DFT results

Formula & Symmetry & Case & Method & Magnetic moment [Bohr magnetons per atom] \\
\hline
Al$_{4}$Co$_{5}$Cr(101) surface & P4/mmm, tetragonal & 11.1 Å film & r2SCAN meta-GGA & 0.54 \\